Simulation summary

We ran CCSD(T)//ωB97X-D3(BJ) on the gas-phase ion-pair formation e⁻ + AcOnBu → CH3CH2CH2CH2OCO⁺ + CH3⁻ + e⁻ (parent molecule: butyl acetate) (remark: not checked against measurements) and found that its thermodynamic threshold (T = 0 K) is 10.81 eV.
When the gas-phase dissociative electron attachment e⁻ + NbF5(PMe3) → NbF5⁻ + PMe3 is calculated with B2GP-PLYP-D3(BJ)//ωB97X-D3(BJ) (remark: not checked against measurements), the thermodynamic threshold (T = 0 K) is -0.59 eV.
When the gas-phase dissociative electron attachment e⁻ + ScCl2(OtBu) → ScCl2 + OtBu⁻ is calculated with B2GP-PLYP-D3(BJ)//ωB97X-D3(BJ) (remark: not checked against measurements), the thermodynamic threshold (T = 0 K) is 3.65 eV.
When the gas-phase dissociative electron attachment e⁻ + MoCp(OMe) → Mo(OMe)⁻ + Cp is calculated with CCSD(T)//ωB97X-D3(BJ) (remark: not checked against measurements), the thermodynamic threshold (T = 0 K) is 3.59 eV.
We ran CCSD(T)//ωB97X-D3(BJ) on the gas-phase dissociative ionization e⁻ + LaH(OEt)2 → La(OEt)2 + H⁺ + 2 e⁻ (remark: not checked against measurements) and found that its thermodynamic threshold (T = 0 K) is 16.36 eV.
When the gas-phase dissociative ionization e⁻ + Pd(NH2)(hfac) → Pd(hfac)⁺ + NH2 + 2 e⁻ (hfac: hexafluoroacetylacetonato) is calculated with ωB97M-V//ωB97X-D3(BJ) (remark: not checked against measurements), the thermodynamic threshold (T = 0 K) is 10.84 eV.
We ran B2GP-PLYP-D3(BJ)//ωB97X-D3(BJ) on the gas-phase dissociative ionization e⁻ + SbMe2(NEtMe) → SbMe2 + NEtMe⁺ (rearranged) + 2 e⁻ (remark: not checked against measurements) and found that its thermodynamic threshold (T = 0 K) is 7.40 eV.
We ran CCSD(T)//ωB97X-D3(BJ) on gas-phase As(NCO)₂⁺ production via e⁻ + As(NCO)₃ → As(NCO)₂⁺ + NCO + 2e⁻ (remark: not checked against measurements) and found that its thermodynamic threshold (T = 0 K) is 11.38 eV.
We ran B2GP-PLYP-D3(BJ)//ωB97X-D3(BJ) on the gas-phase dissociative electron attachment e⁻ + Ti(NMe2)3(SMe) → Ti(NMe2)3⁻ + SMe (remark: not checked against measurements; a ground state's spin is unsure) and found that its thermodynamic threshold (T = 0 K) is 3.70 eV.
We ran B2GP-PLYP-D3(BJ)//ωB97X-D3(BJ) on the gas-phase dissociative ionization e⁻ + SnCl3(NMe2) → SnCl3 + NMe2⁺ (rearranged) + 2 e⁻ (remark: not checked against measurements) and found that its thermodynamic threshold (T = 0 K) is 8.27 eV.
When the gas-phase dissociative ionization e⁻ + MgCp2(NH3) → MgCp(NH3) + Cp⁺ + 2 e⁻ is calculated with PBE0-D3(BJ)//ωB97X-D3(BJ) (remark: not checked against measurements), the thermodynamic threshold (T = 0 K) is 11.49 eV.
We ran r2SCAN-D4//ωB97X-D3(BJ) on the gas-phase dissociative electron attachment e⁻ + TeH(NHtBu) → Te(NHtBu) + H⁻ (remark: not checked against measurements) and found that its thermodynamic threshold (T = 0 K) is 1.77 eV.